First-principles data

formula & space group & system & functional & remark & result \\
\hline
Lu$_{4}$Te$_{3}$S$_{2}$O$_{2}$ & #5 & - & DFT-PBEsol & - & real part of the complex refractive index at 193 nm 1.960; extinction coefficient k at 193 nm 1.986 \\
L12 TaRh$_{3}$ & - & - & rMS-RPBEl & - & mean density of states in a window of roughly ±0.4 eV centred on E$_{F}$ 0.542 states/eV per atom \\
Sr4SnSiO8 & F222 & - & DFT-PBEsol & - & average high-frequency dielectric constant 3.329; directionally averaged long-wavelength refractive index 1.825 \\
Tl$_{2}$Cu$_{2}$SnSe$_{4}$ & #42 & (110) surface, 8.0 Å film & SevenNet-0 (machine-learned potential) & - & E$_{surf}$ 0.08 J/m2 \\
Ba4O3 & P-43m & Cs substituting for Ba, 1 in 16 & r2SCAN+D4 & - & substitutional energy 1.22 eV \\
TlInF$_{3}$ & #139 & (101) surface, 12.7 Å film & r2SCAN+rVV10 & - & E$_{surf}$ 0.79 J/m2 \\
MnPdP & #157 & neutral vacancy on the phosphorus sublattice (V$_\text{P}$) (9-fold site), 27-atom cell & PBEsol+DMFT & - & largest persistent d-electron local moment in the paramagnet 3.149 μB; maximum short-time (τ = 0) d-shell moment 3.380 μB \\
ZrSc3Co8Al4 & Pm-3m & - & HSE12s & doubtful: the reference from which the result counts may be unsound & ΔH$_{mix}$ relative to ZrCo$_{2}$Al (Pm-3m) and ScCo$_{2}$Al (Pm-3m) -400.6 meV per atom \\
La$_{4}$InTe$_{3}$ & #139 & - & DFT-r2SCAN & - & mean density of states in a window of roughly ±0.2 eV centred on E$_{F}$ 0.398 states/eV per atom \\
Mg3Au2Ag2 & R-3m & - & MACE-MPA-0 (machine-learned potential) & - & shear modulus (VRH average) 17.08 GPa; Young's modulus (Voigt–Reuss–Hill average) 47.21 GPa; stiffness matrix element C11 116.5 GPa; stiffness matrix element C12 53.38 GPa; stiffness matrix element C13 33.81 GPa; stiffness matrix element C33 125.6 GPa \\
ZrSnSe$_{4}$ & #31 & nanosheet, 1 layer & HSE06+D3(BJ) & doubtful & calculated bandgap energy 0.43 eV \\
CrGeO$_{4}$ & #109 & - & DFT-PBEsol & - & mean atomic volume 9.4 Å³/atom \\
AlB2 & P6/mmm & - & DFT-PBEsol & - & mean density of states in a window of roughly ±0.4 eV centred on E$_{F}$ 0.110 states/eV per atom \\
RuPdGa2 & P4/mmm & - & PET-MAD-S 1.6 (machine-learned potential) & - & formation energy -0.54 eV/atom \\
BaSr$_{2}$Au$_{3}$O$_{6}$ & #12 & - & r2SCAN+D3(BJ)-ATM & - & mean density of states in a window of roughly ±0.4 eV centred on E$_{F}$ 1.118 states/eV per atom; ΔH$_{mix}$ relative to BaAuO$_{2}$ (R-3m) and SrAuO$_{2}$ (R-3m) 2.019 meV per atom \\
Ga$_{5}$PAs$_{2}$Sb$_{2}$ & #119 & neutral phosphorus-on-arsenic antisite (P$_\text{As}$), 30-atom cell & DFT-r2SCAN & - & average displacement of first-nearest-neighbor atoms away from the defect site -0.066 Å; max. displacement of host atoms 0.071 Å \\
MgRuIn$_{2}$ & #63 & (010) surface, 10.5 Å film & SG4 & - & work function φ 3.10 eV \\
Al4Nb3C6 & R-3m & - & HISS & - & mean density of states in a window of roughly ±0.4 eV centred on E$_{F}$ 0.167 states/eV per atom \\
Ca$_{3}$SnSe$_{4}$ & - & (110) slab, about 12 Å thick ({100} on the underlying cubic axes) & DFT-PBEsol & - & VBM depth below vacuum 4.05 eV \\
SrPd$_{2}$Bi & #33 & (010) surface, 9.7 Å film & MS1 & doubtful: it includes the strain energy of another functional's geometry & E$_{surf}$ 0.85 J/m2 \\
Be$_{2}$HgZnS$_{4}$ & #8 & (010) surface, 9.2 Å film & r2SCAN-L & doubtful: it includes the strain energy of another functional's geometry & E$_{surf}$ 0.25 J/m2 \\
AgZnPO$_{4}$ & #82 & antimony dopant on a phosphorus site (Sb$_\text{P}$), 1 in 5 & DFT-r2SCAN & - & calculated widest band gap in the vicinity of the Fermi level 1.762 eV; calculated HOMO-LUMO energy gap ΔE$_{HL}$ 1.762 eV \\
SrCa2Au3 & P4/mmm & (101) surface, 13.8 Å film & WC & - & calculated bandgap energy 0.00 eV \\
LiNbO3-type ZnTiO3 & R3c & Mn substituting for Ti, 1 in 8 & r2SCAN+rVV10 & - & substitutional energy 4.12 eV \\